r²SCAN on HSE06 geometries gives the complex formed by Ta replacing Zr and Ga replacing Zr (Ta_Zr–Ga_Zr) in monoclinic O2Zr (charge -1, spin 1/2, about C1 symmetry, nucleus: Zr with 7 O at 2.04 to 2.28 Å, 3.42 Å from the atom with the most spin) (remark: hardly checked against measurements for such a metal; the isotropic part lacks core polarization; in a test radical the isotropic part was over 25% off the all-electron value) an anisotropic component (A∥ − A_iso)/2 of the ⁹¹Zr hyperfine tensor of 0.54 MHz. r²SCAN on HSE06 geometries predicts that the complex formed by Ti replacing Hf and C replacing O (Ti_Hf–C_O) in ordered Hf0.5Zr0.5O2 (space group Pc, no. 7) (polar orthorhombic phase, Hf and Zr in alternate (001) planes, charge +1, spin 1/2, on the O site with 2 Hf and 1 Zr at a mean 2.11 Å, about C1 symmetry, nucleus: Zr with 6 O at 2.03 to 2.28 Å and 1 C at 2.59 Å, 2.59 Å from the atom with the most spin) (remark: hardly checked against measurements for such a metal; this charge is never the stable one; the isotropic part lacks core polarization; in a test radical the isotropic part was over 25% off the all-electron value) has an anisotropic component (A∥ − A_iso)/2 of the ⁹¹Zr hyperfine tensor of -9.29 MHz.